Computed values

- WMoS4 (Pmma): r2SCAN+rVV10 ΔE_f -0.96 eV/atom
- Mo4SiO8 (F-43m), temperature: 900, bands: hse06, carriers: electrons, doping: 19: strained cells' stresses (r2SCAN) AMSET input longitudinal modulus 288 GPa
- Li2Ti3Pd2AuIn2Al (I-4m2), (110) surface: DFT-r2SCAN E_surf 1.70 J m-2
- Zr3TaC4 (Pm-3m): DFT-r2SCAN net spin moment 0.00 Bohr magnetons per atom
- Sr3PbTe4 (R-3m): DFT-HSE06 calculated electronic band gap 2.32 eV
- CaPd4Te2 (P4_2/mnm): DFT-PBEsol shear modulus μ 34 GPa, Young's modulus E 92 GPa
- KAg3Au2 (P6/mmm): DFT-r2SCAN ΔE_f -0.14 eV/atom
- magnesium orthovanadate (R-3m): DFT-HSE06 mean atomic volume 10.9 A^3/atom